First-principles data

[r²SCAN+rVV10] NH4SbCl6 [C2/c]: calculated band gap = 2.50 eV
[HSE06] K2Ca3Si3O10 [C2/c]: calculated band gap = 6.69 eV
[r²SCAN+rVV10] Ca2Zn2I [P63/mmc]: calculated band gap = 0.00 eV
[HSE06] Sr4GeSb [C2/c]: calculated band gap = 0.00 eV
[HSE06] RbNdSiSe4 [P21/m] (remark: 4f levels left out): calculated band gap = 2.75 eV
[HSE06] CsHgIBr2 [P21/m]: calculated band gap = 3.17 eV
[HSE06] Ba3Zn2(BO3)3F [Pnma]: calculated band gap = 5.42 eV
[r²SCAN+rVV10] Tl2HgGe2Cl6 [P-1]: calculated band gap = 2.22 eV
[HSE06] Sr3Ca3SnS8 [R-3m]: calculated band gap = 2.09 eV
[HSE06] Ag6Ge2O7 [P21]: calculated band gap = 1.15 eV
[GW (G0W0@r²SCAN)] CaC2O2N2 [R3c]: calculated band gap = 6.46 eV
[r²SCAN] YRu4B4 [P42/n]: calculated band gap = 0.00 eV; vs experiment: YRu4B4 (B4LuRu4 type (tI72)): band gap = 0 eV (a metal, no gap)
[HSE06] K2SrF6 [P-1]: calculated band gap = 3.34 eV
[HSE06] Ca3FeAlSi3O12 [Ia-3]: calculated band gap = 4.13 eV
[HSE06] Cs3Pb2P7O21 [P-1]: calculated band gap = 6.43 eV
[HSE06] RbNiPdF6 [C2]: calculated band gap = 2.82 eV